Within HSE06, VNbO4 (C2/m) is found to have a volume of 13 Å³ per atom.
Within DD-r2SCANH, a substitutional vanadium impurity at the S site in soluble anhydrite (CaSO₄) (P6₄22, No. 181) (1 in 6) is found to have a calculated widest gap near the Fermi level of 4.448 eV, a net spin moment of the cell of 1 μB and a largest spin moment on one atom of 0.435 μB.